Computed values

compound; symmetry; system; functional; remark; result
CuAu-I ordered InGaAs₂; P4̄m2; vacancy-S pair (V_Ga–S_As), an ordered alloy, in its lowest form at each charge; DFT (r2SCAN); not checked against measurements; "lowest eigenvalue of the elastic dipole tensor in charge state -2, with the Fermi level at the VBM (positive for lattice expansion) -8.4 eV; middle eigenvalue of the elastic dipole tensor, charge state -2, E_F at the valence band maximum (positive for lattice expansion) -6.2 eV; highest principal component of the elastic dipole tensor, P_max (charge state -2, Fermi level at the valence band maximum, positive for expansion of the host) -4.4 eV"
hexagonal La2O3; P-3m1; Sn on La's site, net spin 0 μB at charge +1 and 1 μB at charge 0, in a metastable form at charge +1; HISS; "one charge is never the lowest (negative U); such values missed their lab check"; "E_em^vert (e⁻ capture, initial q = +1) 0.82 eV; vertical optical ionization energy, electron to the conduction band, initial charge state 0 3.86 eV"
an extra Ge atom in amorphous Ru80P20; -; relaxed from the largest voids, mean over sites; DFT (r2SCAN); a learned potential made the glass; "electrons lost by Ge at its resting site (Bader analysis) 0.34 e; atomic volume of Ge at its relaxed site from Bader analysis 12.0 Å3; local moment on the Ge atom at its resting site 0 Bohr magnetons; distance from Ge to its nearest neighbor at rest 2.38 Å"
solid Hf(C8H16NO)4 (C8H16NO has SMILES CC(C)N=C([O-])C(C)(C)C); -; molecular crystal, space group Cc, 2 formula units per primitive cell, hypothetical packing copied from the Zr analogue; r2SCAN-D4//rev-vdW-DF2; "the same calculation in rev-vdW-DF2 missed its lab check on differences between like compounds; melting and decomposition are ignored; this method overstates metal-organics' vapor pressures, on average over tenfold"; "log10 VP (Pa, 25 °C) -5.0; log10 VP (Pa, 200 °C) 3.5; log10 VP (Pa, 250 °C) 4.9; log10 VP (Pa, 300 °C) 6.0; solid–vapour equilibrium temperature at 1 Torr 432 K"
[Ti(C₂H₆O₇P₂)(H₂O)₄]+ in aqueous media; -; "octahedral, doublet, ligand bound by 2 phosphoryl O, protonated at alcohol O and phosphoryl O ×2; ligand, in any protonation state: 1-hydroxyethane-1,1-diphosphonate"; B3LYP-D4/C-PCM with no outer waters; -; "d_min(Ti–Ophosphoryl) 1.913 Å; maximum Ti–O_phosphoryl distance 2.034 Å; shortest Ti–OH2 bond length 2.081 Å; longest Ti–O(aqua) distance 2.137 Å"
alpha-Al2O3; R-3c; Zn on Al's site, net spin 1 μB at charge 0 and 0 μB at charge -1; HISS; "the carrier changes its orbital on the way; such barriers missed their lab check, and real ones can be far lower"; non-radiative hole-capture barrier by Marcus theory, starting from charge state -1 0.00 eV
α-quartz SiO₂; -; vacancy-Zr pair (V_O–Zr_Si), net spin 0 μB at charge +2 and 1 μB at charge +1, in a metastable form at charge +1; HISS; "it has rearranged away from the named sites; one charge is never the lowest (negative U); an unsure charge correction; such values missed their lab check"; "E_em^vert (e⁻ capture, initial q = +2) 1.75 eV; vertical optical ionization energy, electron to the conduction band, initial charge state +1 5.07 eV; E_em^vert (h⁺ capture, initial q = +1) 3.90 eV; vertical optical transition energy for hole ionization at q = +2 7.22 eV"
interstitial O near the Al₂SiO₅/GaN(0001) interface; -; 0.0 Å into the amorphous Al2SiO5 from interface 2, the N face, (000-1), of GaN against Al2SiO5, bonded to 1 Al + 3 Ga at charge +2, bonded to 1 Ga + 2 Si at charge -2; DFT (r2SCAN); "one site in one model; shallow levels aren't counted; includes a wider rearrangement of the stack; the defect moves or rebonds away from this site; its depth differs with its charge"; "equilibrium charge state with E_F = E_VBM of GaN 2 e; q(E_F = E_CBM), GaN -2 e"
freestanding (1̄11)-oriented monoclinic ZrO₂ (P21/c) thin film with a thickness of 6 cation layers; -; bare, doped with 1 Sr for Zr and 1 O vacancy per 44 Å² cell, dopants in the second cation layer; r2SCAN+rVV10; "not checked against measurements; includes a move of the O vacancy to the surface"; "ΔE_sol (host + rock-salt SrO → doped host + monoclinic ZrO₂) 0.740 eV per Sr; change in E_vac(dopant side) − E_vac(far side) due to doping -0.61 eV"
bare (110)-oriented rutile GeO₂ surface; -; "etch step *OH + *OH → *O + H2O(g) (H2O forming from OH and a neighbouring OH; once the site has reacted with 2 HCl), 1.07 nm² cell"; r2SCAN+rVV10; "not checked against measurements; sensitive to the slab's thickness; the initial surface may have a lower form"; "energy barrier 2.26 eV; activation energy of the reverse reaction starting from the adsorbed products 0.81 eV"
Ga vacancy with added 3 H near the interface of amorphous Al2O3 on β-Ga2O3(-201); -; 2.3 Å into the β-Ga2O3 from interface 1; hybrid DFT (HSE06); "one site in one model; shallow levels aren't counted"; stable charge across the gap of β-Ga2O3 0.00 e
Rh; Fm3̄m; ledge along [11̄2] on the (110)-oriented surface, unreconstructed, one layer high; DFT-PBEsol; "the same calculation in r2SCAN+rVV10 missed its lab check; not converged with the slab's thickness or the k-mesh"; isolated-step energy per unit length (extrapolated from terrace widths of 4.4 to 13.1 Å) 61.0 meV/Å
4H-SiC; -; Ga-Cl pair (Ga_Si–Cl_C), 4H polytype, charge +2, on the C site with 4 Si at 1.89 Å and the Si site with 4 C at 1.89 to 1.90 Å, atom: Cl with 3 Si at 2.25 to 2.32 Å and 1 Ga at 2.37 Å, part of the defect; r2SCAN ΔSCF; such values missed their lab check, which had only other elements; "Cl 2p binding energy minus that of chlorine substituting for carbon in charge state +3 -0.55 eV; initial-state Cl 2p binding-energy shift with respect to the Cl_C defect with charge +3 -0.60 eV; final-state component of the Cl 2p CLS (vs. Cl_C with q = +3) 0.05 eV"
reaction Ni(EtCp)* → Ni(cyclo[C(CHCH3)CHCHCHCH])* + H* on Ni(111); -; -; harmonic transition-state theory on r2SCAN+rVV10//rev-vdW-DF2; "the same calculation in rev-vdW-DF2 missed its lab check on barriers; an adsorbate's ring lies on the surface, and has nearly left its metal"; lg(k_rev/s⁻¹) at 300 °C, site-normalised, unit coverages 5.9
amorphous oxide of In and Zn in the atomic ratio 1:5; -; "Zn atom (bonded to 4 O; to 5 O without the defect; 2.26 Å from the defect) at an O vacancy (charge +2; the missing O was bonded to 4 Zn; nearest metals Zn at 1.9 Å, Zn at 1.9 Å, Zn at 2.1 Å, Zn at 2.3 Å and Zn at 3.4 Å)"; HSE06 on r2SCAN geometries; "such values missed their lab check; a learned potential made the glass; includes a lasting rearrangement of the glass"; electric quadrupole interaction constant C_Q(⁶⁷Zn) 37.4 MHz
bare monoclinic-phase HfO₂ (001) substrate; -; "Cl atom (in Cl4Ta; bonded to Ta; one of 2 alike) of reacted TaCl5 (split into Cl4Ta (on Hf and O) and Cl (on Hf)), coverage 0.95 per nm²"; r2SCAN on r2SCAN+rVV10 geometries; "the surface is metastable, as it has a lower form; other products may be lower"; "atoms-in-molecules (AIM) charge on Cl in the ground state -0.53 e; Bader charge on Cl in the core-hole state, including the charge of the hole 0.10 e; ΔN_Bader of the adsorbate (core-hole state minus ground state, overestimates charge transfer) 0.27; highest minus lowest initial-state Cl 2p3/2 core-level shift (CLS) among like atoms 0.14 eV"
Ir(Me-amd)(CO)₂* → Ir(CH₃NC(CH₃)NCH₂)(CO)₂* + H* on Ir(111) with 15.5 Zn nm⁻² preadsorbed; -; 1.61 nm² cell, Me-amd: N,N'-dimethylacetamidinate; harmonic transition-state theory on r2SCAN+rVV10//rev-vdW-DF2; "the same calculation in rev-vdW-DF2 missed its lab check on clean surfaces' barriers; may be too fast, as any rise to the separated fragments isn't counted"; "log10 of the rate constant of the forward reaction in s⁻¹ at 200 °C -3.1; log10 of the rate constant of the forward reaction in s⁻¹ at 300 °C -0.4; log10 of the rate constant of the forward reaction in s⁻¹ at 400 °C 1.5; log10 of the reactive uptake coefficient per gas-surface collision at T = 300 °C -5.0"
amorphous In-Ga-Zn oxide (In:Ga:Zn = 2:1:3); -; "13 non-hydroxyl O atoms (those within 4 Å of the defect) at interstitial H (charge +1; as a hydroxyl; nearest metals Ga at 2.2 Å, Zn at 2.4 Å, Zn at 2.6 Å, Ga at 2.9 Å and In at 2.9 Å)"; DFT (r2SCAN); "not checked against measurements; a learned potential made the glass; without the cell's charged background, about 0.2 eV higher per unit of positive charge"; average initial-state O 1s BE shift vs. the same atoms in the defect-free cell 0.14 eV
Si2CN4; Aea2; Y on Si's site; DFT (r2SCAN); -; "nearest-neighbour Y–N distance, charge state +3 2.32 Å; off-center distance of the Y dopant, charge state +3 2.03 Å; nearest-neighbour Y–N distance, charge state 0 2.15 Å; off-center distance of the Y dopant, charge state 0 0.61 Å; nearest-neighbour Y–N distance, charge state -1 2.19 Å; off-center distance of the Y dopant, charge state -1 0.65 Å"
aqueous conversion of [Cd(C5H7O2)(OH)(H2O)2] (distorted trigonal bipyramidal, singlet, ligand bound by 2 carbonyl O) to [Cd(C5H7O2)(OH)(H2O)] (tetrahedral, singlet, ligand bound by 2 carbonyl O); -; "balanced by liquid water; ligand, in any protonation state: acetylacetonate"; ωB97M-V/SMD//B3LYP-D4 with no outer waters; not checked against measurements; standard Gibbs free energy change at 25 °C -0.5 kJ/mol
Si₀.₅Ge₀.₅(100)-(2×1):H surface with one H bonded to each dimer atom; -; recoil ejection of SiH from the surface, kick along the outward normal to the group SiH as a whole, which has 2 Si-Si and 1 Si-Ge bonds to the surface and whose Si lies 1.54 Å below the highest atom, 1.22 nm² cell at 0 K; DFT (r2SCAN); -; "mean length of the Si-Si bonds anchoring it to the surface, before the kick 2.35 Å; pre-recoil Si–Ge bond distance between the kicked species and the surface 2.46 Å; d(Si-H) within the group, prior to the kick 1.49 Å; net charge of the group from Bader analysis before the impulse 0.05 e"
SiH₃Cl* → SiH₃* + Cl* on the Si-terminated CoSi₂(111) surface with 1.3 iPr-amd/nm² preadsorbed; -; 1.49 nm² cell, iPr-amd: N,N'-diisopropylacetamidinate; optB88-vdW//rev-vdW-DF2; the same calculation in rev-vdW-DF2 missed its lab check on clean surfaces' barriers; "activation energy (E_a) relative to the adsorbed reactant state 0.92 eV; reverse activation barrier from the separately adsorbed products 1.48 eV; E_a,app (from the gas-phase reactant) 0.43 eV"
gas-phase insertion pathway from BBr₃ + GeH₂ to BBr₂GeH₂Br; -; -; r2SCAN-D4//ωB97X-D3(BJ); -; enthalpy of reaction at 298 K -183.8 kJ/mol
w-AlN; -; Ti-Sc pair (Ti_Al–Sc_Al), charge -1, spin 1, about Cs symmetry, nucleus: Al with 4 N at 1.86 to 1.90 Å, 2.92 Å from the atom with the most spin, mean of 2 alike; hybrid DFT (HSE06); -; "e²qQ/h of ²⁷Al -2.38 MHz; nuclear quadrupole coupling asymmetry η 0.74; atomic spin population (Voronoi partitioning) 0.023 electrons; s-orbital spin population in the atom's PAW sphere 0.001 electrons; p-projected spin magnetization within the atom's PAW sphere 0.001 electrons; d contribution to the site's PAW-sphere spin magnetisation 0.004 electrons"